Computed values

When Ag4Rh in I4/m, no. 87 (+2.4% [001] uniaxial strain, lateral dimensions fixed) is calculated with MS0, the mean density of states in a window of roughly ±0.2 eV centred on E_F is 0.501 states/eV per atom, the strain-induced change in total energy is 4.590 meV atom⁻¹ and the uniaxial stress (+ tensile, − compressive) is 3.788 GPa.
When La3Mg2Ga in P-3m1 is calculated with DFT-r2SCAN, the mean density of states in a window of roughly ±0.2 eV centred on E_F is 0.973 states/eV per atom, the Hill shear modulus is 23.39 GPa, the E_Hill is 58.64 GPa, the C11 is 80.40 GPa, the C12 is 24.48 GPa and the C13 is 14.36 GPa.
When HgPbS2 in P-3m1, no. 164 is calculated with DFT-PBEsol, the frequency of the lowest Γ-point optical mode (negative values denote imaginary frequencies) is 35.74 cm⁻¹.
We ran DFT-PBEsol on ordered Ge0.5Si0.5MoSb in P-4m2, no. 115 (remark: without LO-TO splitting) and found that its highest optical phonon frequency at Γ is 326 cm⁻¹.
We ran HISS on GeS2 in I-42d (+1.5% biaxial strain in the (001) plane) and found that its calculated lowest direct band-gap energy E_dir is 4.618 eV, its strain-induced change in total energy is 0.703 meV atom⁻¹ and its average in-plane normal stress (+ tensile, − compressive) is 0.309 GPa.
When Li4N6Sn2Sr3 in C2/m, no. 12 is calculated with SevenNet-0 (machine-learned potential), the formation energy from the elements is -0.5 eV atom⁻¹.
We ran DFT (LDA) on K2PRb in Fm-3m, no. 225 (remark: without LO-TO splitting) and found that its highest optical phonon frequency at Γ is 147 cm⁻¹.
When HfZn3 in P4/mmm, no. 123 is calculated with DFT-HSE06, the cell volume per atom is 16 A^3/atom.
When Ga4MgP4S in R3m, no. 160 is calculated with r²SCAN+D3(BJ)-ATM (remark: doubtful), the conduction-band effective mass is 0.20 m_0.
We ran DFT-r2SCAN on Cu2SbSn in R-3m, no. 166 (at the lattice parameters of Au2SnSb) and found that its ρ_0λ within the basal plane is 8.622 10⁻¹⁶ Ω m² and its out-of-plane (c-axis) ρλ product is 14.14 10⁻¹⁶ Ω m².
We ran DFT-r2SCAN on ordered Ga0.5Al0.5Sb in P3m1, no. 156 (+2% strain applied along the [0001] axis) and found that its calculated bandgap is 0.5 eV.
When Sc4CuAgGa6 in Fmm2 is calculated with DFT-r2SCAN, the formation energy from the elements is -0.6 eV atom⁻¹.
When AgPd2V in P4/mmm, no. 123 is calculated with DFT-HSE06, the frequency of the lowest Γ-point optical mode (negative values denote imaginary frequencies) is 91.47 cm⁻¹.
We ran DFT-PBEsol on AsIn3PSb in C222, no. 21 and found that its compression modulus is 53 GPa.
We ran optB88-vdW on CsSe4TlY2 in P-6m2, no. 187 and found that its cell volume per atom is 31 A^3/atom.
When Ba2SrSnSe3S in Pm is calculated with DFT-HSE06, the calculated bandgap is 2.4 eV.
When 4H-Cu in P63/mmc is calculated with DFT-HSE06, the calculated bandgap is 0.0 eV. In the lab, Cu (Fm-3m) shows a band gap of 0 eV (a metal, no gap).
When Gd2PtRu3 in R-3m, no. 166 is calculated with DFT-PBEsol, the polycrystalline shear wave velocity is 2.155 km s⁻¹ and the Debye temperature derived from elastic moduli is 277.5 K.
When BeHg3S4 in I-42m, no. 121 is calculated with PET-OMat-S+D3(BJ) (machine-learned potential), the frequency of the lowest Γ-point optical mode (negative values denote imaginary frequencies) is 31.94 cm⁻¹, the κ_l,avg (300 K) is 0.970 W/m·K, the lattice thermal conductivity κ_⊥ (normal to c) at 300 K is 1.043 W/m·K, the phonon thermal conductivity along the c-axis at 300 K is 0.825 W/m·K and the isotropic average of the lattice thermal conductivity tensor at 300 K in the absence of isotopic disorder is 0.971 W/m·K.
We ran LDA+SOC on Pt3Rh in Pm-3m, no. 221 and found that its mean density of states in a window of roughly ±0.2 eV centred on E_F is 1.638 states/eV per atom.
When ordered Mg0.75Cd0.25As2 in C222, no. 21 is calculated with DFT-r2SCAN, the compression modulus is 44 GPa.
When ordered CaAuSb0.75As0.25 in Imm2, no. 44 is calculated with DFT-r2SCAN (remark: without LO-TO splitting), the highest optical phonon frequency at Γ is 204 cm⁻¹.
When Ag2Ba3Mg in P4/mmm, no. 123 is calculated with DFT-PBEsol (remark: without LO-TO splitting), the highest optical phonon frequency at Γ is 149 cm⁻¹.
When As2Sn2Te5 in P-3m1, no. 164 (ε_biax = +1% in the (0001) plane) is calculated with revPBE0 (remark: doubtful), the calculated bandgap is 0.8 eV.